Computed values

WC gives cubic ordered Sn$_{0.125}$Si$_{0.375}$Ge$_{0.5}$ (P$\bar{4}$3m) (remark: doubtful: it includes the strain energy of another functional's geometry) a SiGe–SnGe mixing energy (F$\bar{4}$3m endmembers as reference) of 41.60 meV atom⁻¹. revPBE predicts that Sn3SiGe4 (P-43m) (remark: doubtful: it includes the strain energy of another functional's geometry) has a SiGe–SnGe mixing energy (F$\bar{4}$3m endmembers as reference) of 32.04 meV atom⁻¹.